[BEEF-vdW, with its ensemble's spread] CoCO₃ (R-3c): ΔEf = -1.13 eV atom⁻¹; vs observed: formation enthalpy -723 kJ/mol